First-principles data

* Ag3Ca3Zn8 (space group Immm, orthorhombic), (100) facet: r2SCAN+rVV10 surface energy 1.17 J/m2